Simulation summary

r2SCAN gives interstitial O atom in the vicinity of the a-HfO2/a-InGaZn4O7 interface (2.4 Å into the amorphous HfO2 from interface 1, bonded to 3 Hf + 1 O at charge +2, bonded to 4 Hf at charge -2) (remark: one site in one model; one charge is only metastable; the glass itself may hold the carrier; the defect moves or rebonds away from this site; its depth differs with its charge; the same calculation in HSE06 missed its lab check) a (+1/0) charge transition level above the a-InGaZn4O7 VBM of -0.37 eV.
HSE06 gives interstitial O atom in the vicinity of the a-Al2O3/a-InGaZn4O7 interface (0.7 Å into the amorphous Al2O3 from interface 1, bonded to 1 Al + 3 Zn at charge +1, bonded to 1 Al + 1 Ga + 1 Zn at charge -2) (remark: one site in one model; a metastable level; not converged with the cell's size; this method missed its lab check) a (-1/-2) charge transition level above the a-InGaZn4O7 VBM of 1.13 eV, a CTL (-1/-2) depth below the a-InGaZn4O7 CBM of 1.34 eV, a (-1/-2) charge transition level above the a-Al2O3 VBM of 1.03 eV and a CTL (-1/-2) depth below the a-Al2O3 CBM of 4.41 eV.